Simulation summary

crystal & symmetry & method & net spin moment [Bohr magnetons per atom] \\
\hline
B2 Fe2 Ni1 & Cmmm & r2SCAN meta-GGA & 0.00 \\
O1 Si1 Y3 & Pnma & r2SCAN meta-GGA & 0.20 \\
C$_9$H$_6$CoN$_6$O$_2$ & C2/m & r²SCAN+rVV10 & 0.12 \\
Pd1 S4 U2 & Fdd2 & r2SCAN meta-GGA & 0.57 \\